First-principles data

Crystal & System & Method & Remark & Result \\
\hline
SF6 adsorbed on dried amorphous SiO2, with strained, exposed Si and 1.4 free OH per nm² & coverage 0.69 per nm², intact & ωB97M-V//r2SCAN+rVV10 & the same calculation in r2SCAN+rVV10 missed its lab check; one small patch, and a learned potential made the glass; the surface is metastable, as it has a lower form & adsorbate binding energy E_b (more negative = stronger binding) -0.35 eV \\
a shorted capacitor of tetragonal (P4mm) BaTiO3 (001) between Ag(001) electrodes & 16 cation planes thick, ending in TiO2 below and BaO above, fcc Ag strained to fit the film, abrupt single-domain model, polarized toward the top interface, planes counted from the interface that the polarization points away from & r2SCAN+rVV10 & not checked against measurements & cation–anion polar displacement along the film normal in cation plane 7 0.14 Å; cation–anion polar displacement along the film normal in cation plane 8 0.13 Å; cation–anion polar displacement along the film normal in cation plane 9 0.14 Å; cation–anion polar displacement along the film normal in cation plane 10 0.12 Å; cation–anion polar displacement along the film normal in cation plane 11 0.14 Å; cation–anion polar displacement along the film normal in cation plane 12 0.12 Å \\
CH2NH2(ads) → CH2(ads) + NH2(ads) on TiSi(210) (Si termination, cell axes b < c < a) & - & r2SCAN+rVV10//rev-vdW-DF2 & not checked against measurements & reaction energy E_rxn, non-interacting separate adsorbates -0.63 eV \\
formation of [Si(C2H4NO2)(OH)3] and H2O from [Si(OH)4] and C2H5NO2 in aqueous solution & ligand, in any protonation state: acetohydroxamate & LC-ωPBE-D3(BJ)/SMD//B3LYP-D4 with no outer waters & not checked against measurements, and ωB97M-V/SMD's mean absolute error on binding constants is 8.1 log units & log K at 25 °C -1.4 \\
Si•(Si₂O) dangling bond near the SiO2/Si0.75Ge0.25(001) interface with the Si0.75Ge0.25 held to the Si in-plane lattice & 0.7 Å into the Si0.75Ge0.25 from interface 2, total charge 0, reaction: Si• + HF → Si-F + H & LC-ωPBE & one path at one site in one model; the released atom ends up bonded, not free; not checked against measurements & E_IS relative to neutral DB + HF(g) 0.45 eV; transition-state energy, E_TS, with the bare neutral dangling bond and HF in the gas phase as the energy zero 1.65 eV; relative energy of the final state (zero: separated neutral dangling bond and HF gas molecule) -0.24 eV; ΔE(∞), reactants and products each at infinite separation 0.18 eV \\
bare monoclinic HfO2(-111) & Cl atom (bonded to Hf of the surface) of the adsorbed product of the step HfCl3* → HfCl2* + Cl* (earlier: HfCl4 dissociates at its bond to Cl), coverage 0.76 per nm² & r2SCAN+rVV10 & the product may have lower forms & length of the Cl-Hf bond to the substrate 2.38 Å; height above the topmost non-hydrogen atom of the adsorbate-free surface 1.4 Å \\
amorphous indium zinc oxide with an atomic In:Zn ratio of 1:3 & O atom (bonded to 1 In and 3 Zn; 2.53 Å from the defect) at interstitial H (charge -1; as H on metal; nearest metals Zn at 1.6 Å, Zn at 1.8 Å, In at 2.2 Å, Zn at 2.6 Å and Zn at 3.4 Å) & DFT (r2SCAN) & not checked against measurements; a learned potential made the glass; usually not the lowest form at this charge; includes a lasting rearrangement of the glass; without the cell's charged background, about 0.2 eV higher per unit of positive charge; with the core hole its sign may differ & initial-state O 1s core-level shift (CLS) from the mean O binding energy in the defect-free film -0.17 eV; initial-state chemical shift of the O 1s XPS binding energy from the same atom's defect-free value -0.06 eV \\
electron-induced heterolytic cleavage CH2SiH3 → SiH3CH⁺ + H⁻ with isomerization of the cation in the gas phase & parent molecule: silylmethyl radical & CCSD(T)//ωB97X-D3(BJ) & not checked against measurements & reaction threshold energy from thermochemistry at 0 K 10.40 eV \\